First-principles data

Calculations on a (100) slab of AuHfNb [P4/nmm, no. 129] (t<sub>film</sub> = 6.8 Å) with r2SCAN yield a nearest-neighbor distance averaged over all atoms of 2.750 Å, a slab thickness between the outermost nuclei of 5.158 Å and a minimum interatomic distance of 2.735 Å.
With r2SCAN, we obtain for a (11-20) slab of Cu<sub>2</sub>RuY<sub>4</sub>Zn [R-3m, no. 166] (t<sub>film</sub> = 7.3 Å) a nearest-neighbor distance averaged over all atoms of 2.841 Å, a slab thickness between the outermost nuclei of 5.055 Å and a minimum interatomic distance of 2.739 Å.
Calculations on a (100) slab of AgLaO [P4/nmm, no. 129] (t<sub>film</sub> = 12.0 Å) with r2SCAN yield a nearest-neighbor distance averaged over all atoms of 2.453 Å, a slab thickness between the outermost nuclei of 10.34 Å and a minimum interatomic distance of 2.257 Å.
Calculations on a (110) slab of IrW [P4/mmm, no. 123] (t<sub>film</sub> = 7.8 Å) with r2SCAN yield a nearest-neighbor distance averaged over all atoms of 2.654 Å, a slab thickness between the outermost nuclei of 5.680 Å and a minimum interatomic distance of 2.635 Å.
With r2SCAN+D3(BJ), we obtain for a two-dimensional structure of Se<sub>5</sub>TaTeZr<sub>2</sub> [Cm, no. 8] (1L) a nearest-neighbor distance averaged over all atoms of 2.659 Å, a thickness t measured between outermost atomic centres of 3.492 Å, a lattice constant a of 3.708 Å and a lattice parameter b of 19.31 Å.
Calculations on a (110) slab of HfN<sub>4</sub>TiZr<sub>2</sub> [P4mm, no. 99] (t<sub>film</sub> = 9.0 Å) with r2SCAN yield a nearest-neighbor distance averaged over all atoms of 2.124 Å, a slab thickness between the outermost nuclei of 6.900 Å and a minimum interatomic distance of 1.978 Å.
Calculations on a (001) slab of Mo<sub>6</sub>Nb<sub>5</sub>Ta [Immm, no. 71] (t<sub>film</sub> = 20.3 Å) with r2SCAN yield a nearest-neighbor distance averaged over all atoms of 2.760 Å, a slab thickness between the outermost nuclei of 18.12 Å and a minimum interatomic distance of 2.723 Å.
With PBEsol, we obtain for a (001) slab of monoclinic zirconia (t<sub>film</sub> = 7.8 Å) a nearest-neighbor distance averaged over all atoms of 1.997 Å, a slab thickness between the outermost nuclei of 7.200 Å and a minimum interatomic distance of 1.972 Å.
With r2SCAN, we obtain for the (110) surface of Nb5IrRh4 [P4/mmm] (6.0 Å film) a nearest-neighbor distance averaged over all atoms of 2.698 Å, a slab thickness between the outermost nuclei of 4.117 Å and a minimum interatomic distance of 2.671 Å.
Calculations on the (11-20) surface of Ti2GaC [R3m] (6.1 Å film) with r2SCAN yield a nearest-neighbor distance averaged over all atoms of 2.168 Å, a slab thickness between the outermost nuclei of 4.505 Å and a minimum interatomic distance of 1.980 Å.
Calculations on TaNbMoP3(010) [Cm, monoclinic] (8.2-Å-thick slab) with r2SCAN yield a nearest-neighbor distance averaged over all atoms of 2.444 Å, a slab thickness between the outermost nuclei of 6.731 Å and a minimum interatomic distance of 2.371 Å.
Calculations on a (11-20) slab of Br<sub>2</sub>CaHg [R-3m, no. 166] (t<sub>film</sub> = 18.7 Å) with PBEsol yield a nearest-neighbor distance averaged over all atoms of 2.910 Å, a slab thickness between the outermost nuclei of 17.04 Å and a minimum interatomic distance of 2.723 Å.
Calculations on a (001) slab of Au<sub>6</sub>CrPd<sub>5</sub> [Immm, no. 71] (t<sub>film</sub> = 6.0 Å) with r2SCAN (remark: not the ground state) yield a nearest-neighbor distance averaged over all atoms of 2.799 Å, a slab thickness between the outermost nuclei of 4.011 Å and a minimum interatomic distance of 2.779 Å.
With r2SCAN+D3(BJ), we obtain for a two-dimensional structure of NbS<sub>4</sub>Sn [C2/m, no. 12] (1L) a nearest-neighbor distance averaged over all atoms of 2.498 Å, a thickness t measured between outermost atomic centres of 2.871 Å, a lattice constant a of 3.525 Å and a lattice parameter b of 6.429 Å.
Calculations on the (100) surface of In3Ga2Sb5 [I-4m2] (6.7 Å film) with r2SCAN yield a nearest-neighbor distance averaged over all atoms of 2.738 Å, a slab thickness between the outermost nuclei of 5.188 Å and a minimum interatomic distance of 2.655 Å.
With r2SCAN, we obtain for the (100) surface of TiNb3C2N2 [I4/mmm] (8.8 Å film) a nearest-neighbor distance averaged over all atoms of 2.101 Å, a slab thickness between the outermost nuclei of 6.921 Å and a minimum interatomic distance of 1.990 Å.
With r2SCAN, we obtain for a (110) slab of TaW<sub>5</sub> [C2/m, no. 12] (t<sub>film</sub> = 6.0 Å) a nearest-neighbor distance averaged over all atoms of 2.588 Å, a slab thickness between the outermost nuclei of 4.611 Å and a minimum interatomic distance of 2.551 Å.
Calculations on the (110) surface of Ca2Ta2O7 [C2/m] (10.9 Å film) with HSE06 yield a nearest-neighbor distance averaged over all atoms of 1.927 Å, a slab thickness between the outermost nuclei of 9.895 Å and a minimum interatomic distance of 1.822 Å.
With r2SCAN, we obtain for a (010) slab of Mo<sub>3</sub>Nb<sub>2</sub>Ti [Amm2, no. 38] (t<sub>film</sub> = 6.8 Å) a nearest-neighbor distance averaged over all atoms of 2.700 Å, a slab thickness between the outermost nuclei of 4.645 Å and a minimum interatomic distance of 2.663 Å.
With r2SCAN, we obtain for a (010) slab of GeRhTe [Pbca, no. 61] (t<sub>film</sub> = 9.6 Å) a nearest-neighbor distance averaged over all atoms of 2.483 Å, a slab thickness between the outermost nuclei of 8.659 Å and a minimum interatomic distance of 2.386 Å.
Calculations on a (11-20) slab of Ni<sub>4</sub>Pd<sub>3</sub> [R3m, no. 160] (t<sub>film</sub> = 3.9 Å) with r2SCAN yield a nearest-neighbor distance averaged over all atoms of 2.406 Å, a slab thickness between the outermost nuclei of 2.737 Å and a minimum interatomic distance of 2.223 Å.
Calculations on a two-dimensional structure of niobium ditelluride (NbTe<sub>2</sub>) [P6<sub>3</sub>/mmc, no. 194] (1L) with r2SCAN+D3(BJ) yield a nearest-neighbor distance averaged over all atoms of 2.801 Å, a thickness t measured between outermost atomic centres of 3.655 Å and a lattice constant a of 3.677 Å.
Calculations on a (11-20) slab of AsGa<sub>2</sub>In<sub>2</sub>Sb<sub>3</sub> [P3m1, no. 156] (t<sub>film</sub> = 4.4 Å) with r2SCAN yield a nearest-neighbor distance averaged over all atoms of 2.598 Å, a slab thickness between the outermost nuclei of 3.156 Å and a minimum interatomic distance of 2.400 Å.
With HSE06, we obtain for a (11-20) slab of As<sub>2</sub>AuCs<sub>5</sub> [R-3m, no. 166] (t<sub>film</sub> = 15.3 Å) a nearest-neighbor distance averaged over all atoms of 3.197 Å, a slab thickness between the outermost nuclei of 13.66 Å and a minimum interatomic distance of 2.502 Å.
With r2SCAN, we obtain for the (110) surface of YScZnIn [F-43m] (10.0 Å film) a nearest-neighbor distance averaged over all atoms of 3.021 Å, a slab thickness between the outermost nuclei of 7.991 Å and a minimum interatomic distance of 2.981 Å.
With r2SCAN, we obtain for the (110) surface of B2 ScZn [Pm-3m] (7.0 Å film) a nearest-neighbor distance averaged over all atoms of 2.860 Å, a slab thickness between the outermost nuclei of 4.717 Å and a minimum interatomic distance of 2.833 Å.
Calculations on a (110) slab of Fe<sub>3</sub>Mn<sub>2</sub>Ni<sub>3</sub>Pt<sub>2</sub> [P4mm, no. 99] (t<sub>film</sub> = 7.3 Å) with r2SCAN (remark: not the ground state) yield a nearest-neighbor distance averaged over all atoms of 2.485 Å, a slab thickness between the outermost nuclei of 6.475 Å and a minimum interatomic distance of 2.267 Å.
With r2SCAN, we obtain for a (010) slab of AgCuNiSn [Ama2, no. 40] (t<sub>film</sub> = 13.4 Å) a nearest-neighbor distance averaged over all atoms of 2.572 Å, a slab thickness between the outermost nuclei of 12.01 Å and a minimum interatomic distance of 2.520 Å.
Calculations on a (100)-oriented film of Au<sub>4</sub>BaSr (t<sub>film</sub> ≈ 7 Å, surface ∥ parent {11-20}_hex, Ag replacing the outermost Au) with PBEsol yield a nearest-neighbor distance averaged over all atoms of 2.921 Å, a thickness t measured between outermost atomic centres of 4.823 Å and a substituent–host NN distance in the slab of 2.799 Å.
Calculations on a (100) slab of IrO<sub>4</sub>Rb<sub>4</sub> [I4/m, no. 87] (t<sub>film</sub> = 8.2 Å) with HSE06 (remark: not the ground state) yield a nearest-neighbor distance averaged over all atoms of 2.292 Å, a slab thickness between the outermost nuclei of 8.046 Å and a minimum interatomic distance of 1.891 Å.
Calculations on a (11-20) slab of AlVW [P3m1, no. 156] (t<sub>film</sub> = 10.8 Å) with r2SCAN yield a nearest-neighbor distance averaged over all atoms of 2.578 Å, a slab thickness between the outermost nuclei of 8.793 Å and a minimum interatomic distance of 2.484 Å.
With r2SCAN, we obtain for a (110) slab of CrCs<sub>2</sub>F<sub>6</sub> [Fm-3m, no. 225] (t<sub>film</sub> = 12.6 Å) (remark: doubtful: the cells may differ in a second way, such as a distortion that only some of them made, so their differences needn't come from the stated change) a nearest-neighbor distance averaged over all atoms of 2.105 Å and a minimum interatomic distance of 1.813 Å.